First-principles data

Ag4Sc (I4/m) was studied in DFT-r2SCAN, where its density equals 8.92 g/cm³, its energy above competing phases equals -12 meV/atom, its cohesive energy equals 3.29 eV/atom and its states at Fermi level equals 0.36 per eV per atom.
Within DFT-r2SCAN, Ti6CN5 (C2/m) is found to have an adsorption energy of H by r2SCAN of 0.28 eV, an adsorption energy of OH by r2SCAN of -0.966 eV and an adsorption energy of H less that of OH by r2SCAN of 1.24 eV.
Hf4BN3 (Pm-3m) was studied in DFT-r2SCAN, where its elongation of the equilibrium shape equals 1, its flatness of the equilibrium shape equals 1, its share of the equilibrium shape on its main form of face equals 100 %, its mean surface energy of the equilibrium shape equals 1.68 J/m², its formation energy of a 5 nm particle equals -1.477 eV per atom and its sphericity of the equilibrium shape equals 0.81.
Within DFT-HSE06, TlSc31O64 (Cm) is found to have a theoretical band gap with spin-orbit coupling of 4.48 eV.
CrRu2Si (Fm-3m) was studied in DFT-r2SCAN, where its formation energy equals -0.52 eV/atom.
Within r²SCAN+rVV10, CuAu-ordered GaAs0.5P0.5 is found to have a net magnetic moment of 0.00 μB/atom.
The (213) surface of HoTl9Te6 (I4/m) was studied in r²SCAN+rVV10, where its surface energy equals 0.37 J/m2.
The (010) surface of IrYNaO4 (Pnma) was studied in DFT-r2SCAN, where its surface energy equals 1.28 J/m2.
The (100) surface of CuCr2Te4 (Fd-3m) was studied in DFT-r2SCAN, where its surface energy equals 0.57 J/m2.
GaAg4Eu (P-6m2) was studied in DFT-r2SCAN, where its net magnetic moment equals 1.19 μB/atom.
Within r²SCAN+rVV10, CuCrAs2S6 (C2/c) (remark: the magnetic order is undecided) is found to have a net magnetic moment of 0.30 μB/atom.
Within r²SCAN+rVV10, RhIn17Se27 (P1) is found to have a volume of 26.1 Å³/atom.
Al4CoSc2Ge2 (I4/mmm) was studied in DFT-r2SCAN, where its net magnetic moment equals 0.00 μB/atom.
Cu(i) in Y3Si6N11 (P4bm) was studied in the study of a defect (r²SCAN, against HSE06's band edges), where its defect's formation energy in mid-gap, under the growth that favours it equals 1.40 eV and its interstitial's formation energy in mid-gap, from its element equals 1.40 eV.
Within DFT-r2SCAN, the (001) surface of Mo13O33 (C2) is found to have a surface energy of 0.75 J/m2.
Within DFT-r2SCAN, Al3OsCa2 (P63/mmc) is found to have a shear modulus of 56 GPa and a Young's modulus of 136 GPa.